Density, by material and method

ScAlO3 (Pnma). Calculations give 3.87 g/cm³ with DFT (r2SCAN), 3.682 g/cm³ with DFT-PBE and 3.828 g/cm³ with DFT-PBEsol. In the lab it is 4.28 g/cm³ (perovskite).

EuAl4 (I4/mmm). Calculations give 4.224 g/cm³ with DFT-PBEsol, 4.11 g/cm³ with DFT (r2SCAN) and 4.096 g/cm³ with DFT-PBE. In the lab it is 3.997 g/cm³ (X-ray density).

CsErCdTe3 (Cmcm). Calculations give 5.81 g/cm³ with DFT (r2SCAN), 6.08 g/cm³ with HSEsol and 6.114 g/cm³ with DFT-PBEsol. In the lab it is 6.016 g/cm³ (orthorhombic, X-ray density).

NdB6 (Pm-3m). Calculations give 4.93 g/cm³ with DFT (r2SCAN), 5 g/cm³ with DFT-PBEsol and 4.89 g/cm³ with DFT-PBE. Experiment gives 4.95 g/cm³.

hcp Ti. Calculations give 4.761 g/cm³ with DFT-PBEsol, 4.583 g/cm³ with DFT-PBE and 4.954 g/cm³ with DFT (LDA). Measurements give 4.5 g/cm³ (298 K) and 4.54 g/cm³ (α (hcp), 293 K).

PbCrO4 (P21/c). Calculations give 6.195 g/cm³ with DFT-PBEsol, 6.25 g/cm³ with r²SCAN+rVV10 and 6.09 g/cm³ with DFT (r2SCAN). Measurements give 6 g/cm³ (crocoite, specific gravity).

Al2S3 (R-3c). Calculations give 2.919 g/cm³ with DFT-PBEsol, 2.89 g/cm³ with DFT (r2SCAN) and 2.91 g/cm³ with hybrid DFT (HSE06). Experiment gives 2.36 g/cm³ (γ).

monoclinic Pb3(PO4)2 (C2/c). Calculations give 7.26 g/cm³ with r²SCANh, 7.26 g/cm³ with DFT (r2SCAN) and 7.43 g/cm³ with vdW-DF3-opt2. In the lab it is 7.43 g/cm³ (low-temperature monoclinic, single crystal, X-ray density), 7.45 g/cm³ and 7.38 g/cm³ (low-temperature monoclinic, single crystal, directly measured density).

Zr(IO3)4 (P4/n). Calculations give 5.09 g/cm³ with r²SCAN+rVV10. Experiment gives 5.01 g/cm³ (single crystal, direct density measurement).

Mg2SiO4 (Fd-3m). Calculations give 3.57 g/cm³ with hybrid DFT (HSE06), 3.547 g/cm³ with DFT-PBEsol and 3.57 g/cm³ with DFT (r2SCAN). Experiment gives 3.55 g/cm³ (ringwoodite (γ, spinel)), 3.56 g/cm³ (ringwoodite, calculated (X-ray) density, Mg end-member), 3.562 g/cm³ (ringwoodite) and 3.549 g/cm³ (γ, 298 K).

K2NaAlAs2 (Ibam). Calculations give 2.82 g/cm³ with PBE0, 2.9 g/cm³ with HSEsol and 2.753 g/cm³ with DFT-PBE. Experiment gives 2.85 g/cm³ (orthorhombic, X-ray density).

CrBe2 (P63/mmc). Calculations give 4.29 g/cm³ with DFT-PBE, 4.09 g/cm³ with DFT (r2SCAN) and 4.47 g/cm³ with DFT-PBEsol. Experiment gives 4.245 g/cm³ (X-ray density).